Simulation summary

Within HSE06 ΔSCF on r2SCAN+rVV10 geometries, a surface Zn atom (bonded to 3 O, and to C of the adsorbate; 1.7 Å below the adsorbate-free surface's top heavy atom) beside intact adsorbed Pt(MeCp)Me3 on bare amorphous InGaZnO4 (coverage 0.86 per nm²) (remark: its lab check passed, but had no case like this; one small patch, and a learned potential made the glass) is found to have a core-level Zn 2p3/2 binding-energy shift (relative to the substrate's own line) of 0.24 eV.